DFT results

Within ωB97M-V//r2SCAN+rVV10, the reaction Ru(tmm)(CO)3 → Ru(tmm)(CO)2* + CO (Ru(tmm)(CO)3 = tricarbonyl(trimethylenemethane)ruthenium) on α-cristobalite SiO2(101) with 4.9 Cl per nm² (1.63 nm² cell) (remark: r2SCAN+rVV10 missed its lab check on barriers) is found to have a ΔE‡ (from the adsorbed state) of 1.66 eV and a transition-state energy relative to the separated reactants of 1.13 eV.

Within HSE06-D3(BJ)//r2SCAN+rVV10 with a ωB97M-V cluster correction, the etch step (*Si)3Si• + BCl3(g) → (*Si)3SiCl + BCl2(g) (the dangling bond taking Cl from BCl3) on Si(111) with one F bonded to every outermost Si atom (1.15 nm² cell) (remark: r2SCAN+rVV10 missed its lab check on barriers; semilocal DFT tends to lower or remove radicals' barriers) is found to have a ΔE‡ relative to the adsorbed state of 1.31 eV, a transition-state energy relative to the separated reactants of 1.00 eV, a transition-state energy relative to the adsorbed products of 0.25 eV and a highest overall barrier between any state and a later state, with the desorption step counted of 1.31 eV.

Within ωB97M-V//r2SCAN+rVV10, the reaction N-H* + SiMe3Cl → N-SiMe2Cl* + CH4 (first ligand exchange) on β-Si3N4 (0001) surface with NH2 and NH densities of 6.0 and 6.0 nm⁻², respectively (1.50 nm² cell) (remark: r2SCAN+rVV10 missed its lab check on barriers; a higher saddle may lie on the way) is found to have a transition-state energy relative to the adsorbed state of 2.37 eV, a transition-state energy relative to the separated reactants of 1.90 eV, an energy barrier of the reverse surface reaction, from adsorbed products of 3.16 eV and an energetic span δE, max(Ej − Ei) with state j after state i, desorption included of 2.37 eV.